BaTm2CuO5 [Pnma] | revPBE+D3 (remark: 4f moments left out) | spin magnetic moment of Cu 0.55 Bohr magnetons